First-principles data

1. HfTiP2 [P-6m2]: DFT-r2SCAN colour CIELAB (L*) 76, colour CIELAB (a*) 1, colour CIELAB (b*) 8, colour CIELAB (C*) 8
2. YOs2Si2 [I4/mmm]: DFT-r2SCAN colour CIELAB (L*) 67, colour CIELAB (a*) 3, colour CIELAB (b*) 0.00, colour CIELAB (C*) 3
3. Y2MnIr3 [R-3m]: DFT-r2SCAN colour CIELAB (L*) 79, colour CIELAB (a*) -1, colour CIELAB (b*) 1, colour CIELAB (C*) 1
4. AuSb2 [Pnnm]: r²SCAN+rVV10 colour CIELAB (L*) 84, colour CIELAB (a*) 0.00, colour CIELAB (b*) 0.00, colour CIELAB (C*) 0.00
5. SrAgGa4 [Cmcm]: DFT-r2SCAN colour CIELAB (L*) 89, colour CIELAB (a*) -1, colour CIELAB (b*) 3, colour CIELAB (C*) 3
6. SrRhAl9 [P63/mmc]: DFT-r2SCAN colour CIELAB (L*) 84, colour CIELAB (a*) 2, colour CIELAB (b*) -2, colour CIELAB (C*) 3
7. Mg2Zn4Ga5 [Immm]: DFT-r2SCAN colour CIELAB (L*) 93, colour CIELAB (a*) 1, colour CIELAB (b*) -1, colour CIELAB (C*) 1
8. AlTa3N4 [Pm-3m]: DFT-r2SCAN colour CIELAB (L*) 97, colour CIELAB (a*) -1, colour CIELAB (b*) 4, colour CIELAB (C*) 4